Simulation summary

With r2SCAN meta-GGA, we obtain for (Sc, Nb)-codoped t-HfO2 (P42/nmc) with dopants on 3.12% and 3.12% of cation sites, respectively (fully relaxed, single Hf30ScNbO64 SQS) (remark: not checked against measurements; the tetragonal cell is distorted, and is tetragonal only on average) an average high-frequency dielectric constant ε_∞ of 4.71.
Calculations on silver on the zinc site (Ag_Zn) in ZnO (total magnetic moment 2 μB for q = +1 and 1 μB for q = 0) with HISS (remark: such values missed their lab check) yield a vertical PL energy, conduction band electron captured by the defect at q = +1 of 2.26 eV and a vertical optical ionization energy, hole to the valence band, initial charge state +1 of 1.20 eV.
With HSE06 hybrid DFT, we obtain for the oxygen–oxygen complex (O_i–O_i) in baddeleyite (ZrO2) (lowest-energy configuration for each charge state) (remark: the supercell may bias an open shell's anisotropy; not checked against measurements) a ΔE^f (q = +1, E_F = E_v, hydrostatic, ΔV/V_0 = -1.5%) of 171 meV, a ΔE^f (q = +1, E_F = E_v, hydrostatic, ΔV/V_0 = +1.5%) of -165 meV, a ΔE_form (-2% biaxial strain, (001) plane, q = +1, E_F at VBM) of 180 meV, a ΔE_form (+2% biaxial strain, (001) plane, q = +1, E_F at VBM) of -176 meV, a ΔE_f (q = +1, E_F = E_VBM) at -1% strain under uniaxial stress along [100] of 9 meV and a ΔE_f (q = +1, E_F = E_VBM) at +1% strain under uniaxial stress along [100] of -3 meV.
With r2SCAN with semicore states, we obtain for a Zn atom (bonded to 5 O at 2.02 to 2.20 Å) in amorphous multicomponent oxide with In, Ga and Zn cations in a mole ratio of 4:2:3 (melt-quench model no. 1, without defects) (remark: such values missed their lab check; a learned potential made the glass) a ⁶⁷Zn quadrupole coupling constant (C_Q) of 15.1 MHz.
With PBE0-D3(BJ)//ωB97X-D3(BJ), we obtain for the gas-phase dissociative electron attachment e⁻ + Hhfac → CF3C(O)CHC(CF2)OH⁻ + F (parent molecule: hexafluoroacetylacetone (enol)) (remark: not checked against measurements) a thermodynamic threshold (T = 0 K) of 1.97 eV.
Calculations on one CH4 molecule in amorphous hydrogenated carbon (a-C:H) containing 36 at.% hydrogen (C96H54 model) (most stable location in one simulation box, center-to-nearest-atom distance in undisturbed glass: 2.63 Å, shortest H···H contact: 2.10 Å) with rev-vdW-DF2 on r2SCAN+rVV10 geometries (remark: not checked against measurements; the glass is a bond-switching model) yield a ΔE_sol (free gas → dissolved state, negative if exothermic) of -0.27 eV.
Calculations on SiMe3(NHSiMe3) adsorbed on bare θ-TaN(0001), ending in Ta (undissociated, 1.12 molecules/nm²) with r2SCAN+rVV10 (remark: the surface is metastable, as it has a lower form; at best metastable, as a reacted form is lower in r2SCAN+rVV10) yield a shortest C-Ta bond length between adsorbate and surface of 2.65 Å, a shortest N-Ta bond length between adsorbate and surface of 2.53 Å, a shortest H-Ta bond length between adsorbate and surface of 2.21 Å, a maximum adsorption-induced Si–N bond length change of 0.059 Å, a maximum adsorption-induced C–H bond length change of 0.036 Å and a maximum adsorption-induced Si–C bond length change of -0.018 Å.
With r2SCAN meta-GGA, we obtain for substitutional Cu on the Rh site at the maximum of the generalized stacking fault energy (GSFE) curve for 1/6[11-2] slip on the (111) plane in cubic Rh in Fm-3m (remark: not checked against measurements) an E_seg at the site nearest the fault plane, negative for binding of -0.115 eV and a Δγ per 1% of sites (dilute random solution estimate) of -5.2 mJ/m².